First-principles data

formula; system; theory; remark; result
elementary step CH3OH* → CH2OH* + H* on CO-covered Rh(211) with 9.4 preadsorbed CO per nm²; 1.07 nm² cell; harmonic transition-state theory on RPBE//rev-vdW-DF2; the barrier may be far too high, as the path may not begin at the reactant's lowest pose; log10 of the backward rate constant in s⁻¹ (300 °C, per site at unit coverages) 13.1
Cl transfer from adsorbed SiH2Cl2 to the surface, leaving adsorbed SiH2Cl, on Si-terminated C54-TiSi2(111) already bearing 10.3 CH3 per square nanometer; 1.36 nm² cell; harmonic transition-state theory on optB88-vdW//rev-vdW-DF2; "the same calculation in rev-vdW-DF2 missed its lab check on clean surfaces' barriers; the surface itself rearranges; the layer rearranges into a higher form than its reference, and a lower one may exist; an adsorbed state may be short-lived; the layer has a lower arrangement that the search missed; the layer rearranges into a lower form than its reference; may include a further rebuilding of the surface; the barrier may be too low, as DFT didn't follow the whole path; may be too fast, as any rise to the separated fragments isn't counted"; log10 of the backward rate constant in s⁻¹ (300 °C, per site at unit coverages) 3.2
the reaction TaH2(NH3)Cp2* → TaH2(NH2)Cp2* + H* on N-terminated ε-TaN(10-11); -; harmonic transition-state theory on r2SCAN+rVV10//rev-vdW-DF2; "the same calculation in rev-vdW-DF2 missed its lab check on barriers; the saddle is mainly another motion than the bond's breaking"; log10 of the backward rate constant in s⁻¹ (300 °C, per site at unit coverages) -12.1
reaction MoCp2Cl2* + SiH3* → MoCp2Cl* + SiH3Cl* on Mo(110); -; harmonic transition-state theory on rev-vdW-DF2; "this method missed its lab check on barriers; an adsorbate's ring lies on the surface, and has nearly left its metal; the barrier may be far too high, as the path may not begin at the reactant's lowest pose; only an estimate, as no saddle converged"; log10 of the backward rate constant in s⁻¹ (300 °C, per site at unit coverages) -21.0
reaction Ru(tmm)(CO)3* + O* → Ru(CO)3* + CH2C(CH2)CH2O* on Ru(0001); tmm: trimethylenemethane; harmonic transition-state theory on RPBE//rev-vdW-DF2; "a ligand is bound by another atom than usual; DFT didn't follow the whole path"; log10 of the backward rate constant in s⁻¹ (300 °C, per site at unit coverages) -1.6
reaction Ir(CH2CHCHCH2)(Cp)* → Ir(cyclo[CCHCHCHCH])(CH2CHCHCH2)* + H* on Ir(211); -; harmonic transition-state theory on RPBE//rev-vdW-DF2; an adsorbate's ring lies on the surface, and has nearly left its metal; log10 of the backward rate constant in s⁻¹ (300 °C, per site at unit coverages) -7.7
decomposition of adsorbed CH3C into adsorbed CH3 and adsorbed C on Al/Cu-terminated θ-CuAl2(101); -; harmonic transition-state theory on optB88-vdW//rev-vdW-DF2; "the same calculation in rev-vdW-DF2 missed its lab check on barriers; the surface itself rearranges; a lower minimum than the products' lies just after the saddle"; log10 of the backward rate constant in s⁻¹ (300 °C, per site at unit coverages) -0.6
the reaction Si2H6* → SiH3SiH2* + H* on Si-terminated NbSi2(10-12) precovered with 7.8 CH3O per nm²; 1.53 nm² cell; harmonic transition-state theory on rev-vdW-DF2; "this method missed its lab check on clean surfaces' barriers; the surface itself rearranges; an adsorbed state may be short-lived; the barrier may be far too high, as the top wasn't joined to the reactant; no saddle, as the path falls straight to the products"; log10 of the backward rate constant in s⁻¹ (300 °C, per site at unit coverages) 8.6
reaction SiH3Cl* → SiH3* + Cl* on Si-terminated tetragonal MoSi2(112) precovered with 3.6 (Cp) per nm²; 1.65 nm² cell; harmonic transition-state theory on rev-vdW-DF2; "this method missed its lab check on clean surfaces' barriers; the layer rearranges into a higher form than its reference, and a lower one may exist; the barrier may be too high, as the path starts above the reactants' lowest state; the search may have missed a lower arrangement of the layer"; log10 of the backward rate constant in s⁻¹ (300 °C, per site at unit coverages) -0.7
TaCl* → Ta* + Cl* step on Si-terminated TaSi2(10-12) carrying a preadsorbed silicon density of 15.7 per nm²; 1.53 nm² cell; harmonic transition-state theory on rev-vdW-DF2; "this method missed its lab check on clean surfaces' barriers; the surface itself rearranges; the layer rearranges into a lower form than its reference; an adsorbed state may be short-lived; the layer has a lower arrangement that the search missed; the layer rearranges into a higher form than its reference, and a lower one may exist; the layer is metastable; only an estimate, as no saddle converged"; log10 of the backward rate constant in s⁻¹ (300 °C, per site at unit coverages) 11.6
Zn(C2H5)2F* → Zn(C2H5)2* + F* on W(110); -; harmonic transition-state theory on optB88-vdW//rev-vdW-DF2; "the same calculation in rev-vdW-DF2 missed its lab check on barriers; further bonds break past the saddle"; log10 of the backward rate constant in s⁻¹ (300 °C, per site at unit coverages) 11.4
reaction SiH2I2* → SiHI2* + H* on Si-terminated PtSi(011) (axes b < a < c) precovered with 17.7 Pt per nm²; 1.58 nm² cell; harmonic transition-state theory on RPBE//rev-vdW-DF2; "a pose with a barely broken bond is lower; an adsorbed state may be short-lived; the saddle is mainly another motion than the bond's breaking"; log10 of the backward rate constant in s⁻¹ (300 °C, per site at unit coverages) 1.8
the reaction H2O* → OH* + H* on Si-terminated tetragonal WSi2(112) precovered with 14.5 O per nm²; 1.24 nm² cell; harmonic transition-state theory on r2SCAN+rVV10//rev-vdW-DF2; "the same calculation in rev-vdW-DF2 missed its lab check on clean surfaces' barriers; the surface itself rearranges; the layer rearranges into a lower form than its reference; the layer rearranges into a higher form than its reference, and a lower one may exist; the layer has a lower arrangement that the search missed; may include a further rebuilding of the surface; only an estimate, as no saddle converged"; log10 of the backward rate constant in s⁻¹ (300 °C, per site at unit coverages) -8.4
cleavage of SiF4* into SiF3* and F* on CsCl-structured RuSi(110) with Ru/Si termination and 3.1 preadsorbed Cl per nm²; 0.97 nm² cell; harmonic transition-state theory on RPBE//rev-vdW-DF2; DFT didn't follow the whole path; "log10 of the backward rate constant in s⁻¹ (300 °C, per site at unit coverages) 1.9; log10 of the reaction probability per collision from the gas (300 °C, if the layer doesn't block it) -14.6"
the reaction MoH2(cyclo[CCHCHCHCH])(Cp)* → MoH2(Cp)* + cyclo[CCHCHCHCH]* on Mo/N-terminated β-Mo2N(001); -; harmonic transition-state theory on rev-vdW-DF2; this method missed its lab check on barriers; log10 of the backward rate constant in s⁻¹ (300 °C, per site at unit coverages) 8.5
Al(CH3)F* → Al(CH3)* + F* on Pt(111); -; harmonic transition-state theory on optB88-vdW//rev-vdW-DF2; the same calculation in rev-vdW-DF2 missed its lab check on barriers; log10 of the backward rate constant in s⁻¹ (300 °C, per site at unit coverages) 11.7